First-principles data

Calculations on TiN(100) from a bare start, with 2.8 N per nm² substituted, each by 3 Cl (0.71 nm² cell) with r²SCAN+rVV10 (remark: a rebuilt layer, which a real surface needn't reach; from a provisional projection) yield a mean ICOHP for Cl-Ti pairs where the added Cl binds to 2 Ti of -2.75 eV and a mean ICOBI per Cl–Ti bond, added Cl with 2 Ti neighbors of 0.46.